Simulation summary

With PBE, we obtain for CoB in Pnma (remark: doubtful) a density of states within about 0.2 eV of the Fermi level of 0.181 states/eV per atom.
With r2SCAN+rVV10, we obtain for a (0001)-oriented surface of Ti3N2 in R-3c (d_slab = 9.5 Å) a density of states within about 0.2 eV of the Fermi level of 0.733 states/eV per atom.
Calculations on a (110)-oriented surface of β-tin Si in I4_1/amd (d_slab = 10.2 Å) with PBE (remark: doubtful: the k-mesh, or the interpolation on it, may be too coarse) yield a density of states within about 0.2 eV of the Fermi level of 0.408 states/eV per atom.
With PBE, we obtain for the (001) surface of MgCuAs in P4/nmm (18.7 Å film) a density of states within about 0.2 eV of the Fermi level of 0.080 states/eV per atom.